Simulation summary

Rb₃₁BaAcTi₇O₃₂ (P1, no. 1) was studied in r²SCANh, where its computed electronic band gap equals 3.19 eV.

Within DFT-r2SCAN, NiPd₂Te₂ (P2₁/m, no. 11) is found to have a bulk elastic modulus of 93 GPa.

Within r²SCAN+rVV10, MgCd3Sb8Si2Br16 (P-3m1) is found to have a bulk elastic modulus of 15 GPa.

Within DFT-r2SCAN, the (11-21) surface of Ca3Ga2Ge4O14 (P321) (remark: may be polar) is found to have an E_surf of 1.21 J m⁻².